Computed values

Q: What does r2SCAN+rVV10 give for PbO (lead(II) oxide) (P2₁3, no. 198)?
A: The bulk modulus B is 38 GPa.
Experiment gives PbO (phase not stated) a bulk modulus of 23.1 GPa.

Q: What does DFT (r2SCAN) give for YThB2N2 (Pmma)?
A: The E_form is -1.38 eV per atom.

Q: What does DFT (r2SCAN) give for orthorhombic silicon disulfide (Ibam, no. 72)?
A: The total magnetic moment per atom is 0.00 μ_B/atom.

Task: estimate the r2SCAN+rVV10 result for BaGa₂GeS₆ (BGGS) (P1, no. 1).
Answer: atomic volume 23.1 Å³ per atom